Calculated properties

| formula | space group | system | method | result |
|---|---|---|---|---|
| Al<sub>2</sub>Ga<sub>2</sub>N<sub>3</sub>As | Cm | - | PBEsol | density of states within about 0.2 eV of the Fermi energy 0.090 states/eV per atom |
| TiTa2Si2 | P4/mbm | - | SOGGA11 | density of states within about 0.2 eV of the Fermi energy 0.295 states/eV per atom |
| LiTi<sub>3</sub> | P4/mmm | - | rMS-RPBEl | density of states within about 0.2 eV of the Fermi energy 1.304 states/eV per atom; avg. Fermi velocity v<sub>F</sub> 1.707 10⁵ m/s |
| Ir<sub>3</sub>Hf<sub>2</sub>Sc | P4/mmm | - | TM | density of states within about 0.2 eV of the Fermi energy 0.588 states/eV per atom |
| VFeSb | P63/mmc | +1.5% uniaxial strain along [1-100] | MS-PBEl | density of states within about 0.2 eV of the Fermi energy 0.693 states/eV per atom |
| Co<sub>2</sub>MoNb | Cmmm | - | WC | density of states within about 0.2 eV of the Fermi energy 0.969 states/eV per atom; avg. Fermi velocity v<sub>F</sub> 4.090 10⁵ m/s |
| ordered Ta<sub>0.5</sub>Nb<sub>0.5</sub>Pt | C2/m | (001)-plane biaxial strain: +2.4%, cell clamped out of plane | LDA | density of states within about 0.2 eV of the Fermi energy 0.883 states/eV per atom |
| TaW5 | Cmmm | at 6 GPa | LDA (VWN) | density of states within about 0.2 eV of the Fermi energy 0.390 states/eV per atom |
| ZrVS4 | Cm | - | r2SCAN+D3(BJ)+SOC | density of states within about 0.2 eV of the Fermi energy 0.333 states/eV per atom; largest local magnetic moment (spin contribution) 1.124 μB; magnitude of the largest atomic orbital magnetic moment 0.010 μB |
| NiCoGe<sub>4</sub> | R-3m | at p = 7.5 GPa | LDA | density of states within about 0.2 eV of the Fermi energy 0.273 states/eV per atom |
| NiAs-type CuSn | - | - | r2SCAN+rVV10 | density of states within about 0.2 eV of the Fermi energy 0.291 states/eV per atom; avg. Fermi velocity v<sub>F</sub> 11.86 10⁵ m/s |
| Mo<sub>3</sub>Nb<sub>2</sub>Ti | Cmmm | - | r2SCAN+SOC | density of states within about 0.2 eV of the Fermi energy 1.051 states/eV per atom |
| InCaSeS | R3m | with the lattice vectors of CaYSeS | PBEsol | density of states within about 0.2 eV of the Fermi energy 0.697 states/eV per atom; avg. Fermi velocity v<sub>F</sub> 2.378 10⁵ m/s |
| SnRuCoMn | Pmmm | - | PBEsol+SOC | density of states within about 0.2 eV of the Fermi energy 0.589 states/eV per atom; largest local magnetic moment (spin contribution) 3.260 μB; magnitude of the largest atomic orbital magnetic moment 0.033 μB |
| Sc<sub>3</sub>SiC | Pm-3m | - | r2SCAN | density of states within about 0.2 eV of the Fermi energy 0.445 states/eV per atom; Voigt–Reuss–Hill shear modulus 94.35 GPa; Young's modulus (Voigt–Reuss–Hill average) 221.9 GPa; elastic modulus C<sub>11</sub> 267.8 GPa; elastic modulus C<sub>12</sub> 37.19 GPa; elastic modulus C<sub>44</sub> 82.48 GPa |
| GaBAsSb | Pmm2 | at 1.5 GPa | OFR2 | density of states within about 0.2 eV of the Fermi energy 0.034 states/eV per atom |
| SnAgY<sub>2</sub> | P4/mmm | - | revTPSS | density of states within about 0.2 eV of the Fermi energy 0.965 states/eV per atom; avg. Fermi velocity v<sub>F</sub> 2.684 10⁵ m/s |
| Al5N3As2 | R3m | on the lattice of Ga5N3As2 | mTASK | density of states within about 0.2 eV of the Fermi energy 0.078 states/eV per atom |
| CuRh<sub>2</sub>Nb | P4/mmm | with the lattice vectors of ZrRh<sub>2</sub>Cu | HSE06 | density of states within about 0.2 eV of the Fermi energy 0.211 states/eV per atom; avg. Fermi velocity v<sub>F</sub> 5.837 10⁵ m/s |
| V<sub>2</sub>W<sub>2</sub>CN<sub>3</sub> | Cmmm | with the lattice vectors of Ti<sub>2</sub>V<sub>2</sub>CN<sub>3</sub> | r2SCAN+rVV10 | density of states within about 0.2 eV of the Fermi energy 0.663 states/eV per atom |
| BaCuAlSi2 | I-4m2 | - | vdW-DF3-opt1 | density of states within about 0.2 eV of the Fermi energy 0.221 states/eV per atom |
| IrScSi<sub>3</sub> | I4mm | with the lattice vectors of YIrSi<sub>3</sub> | PBEsol+SOC | density of states within about 0.2 eV of the Fermi energy 0.314 states/eV per atom |
| NiPrSi | P4/nmm | - | PBEsol | density of states within about 0.2 eV of the Fermi energy 2.459 states/eV per atom; electron spin polarization in an energy window around E<sub>F</sub> 72.31 %; largest local magnetic moment (spin contribution) 2.034 μB |
| Ga<sub>2</sub>NiRh<sub>3</sub> | P-3m1 | under +0.75% shear between [0001] and [11-20] | HISS | density of states within about 0.2 eV of the Fermi energy 0.161 states/eV per atom; electron spin polarization in an energy window around E<sub>F</sub> -17.85 %; largest local magnetic moment (spin contribution) 1.483 μB; total energy per atom referenced to zero strain 0.220 meV atom⁻¹; shearing stress 0.742 GPa |